Simulation summary

oxygen vacancy with 2 incorporated hydrogen atoms near the interface of monoclinic HfO2(001) on amorphous SiO2, 1.5 Å from interface 1 in m-HfO2; HSE06 hybrid DFT (remark: one site in one model; the passivant doesn't stay bonded at the defect; includes a wider rearrangement of the stack; its depth differs with its charge; this method missed its lab check); transition level above valence band of monoclinic HfO2 (+4/+2) 2.26 eV